Calculations on an isolated sheet of Sb₂SeTe₂ (two layers, parallel, Te over Se) with PBE+D3(BJ) yield a calculated minimum direct band gap of 0.415 eV.

Calculations on a sheet of MoS2 (two layers, turned 180°, S over S) with LDA (VWN) yield a calculated minimum direct band gap of 1.791 eV.